DFT results

Ga4S3Se2Te (space group P1, #1); DFT (PBE); mixing energy relative to Ga2S2Se and Ga2Te2Se in the Cc structure: 23.98 meV atom⁻¹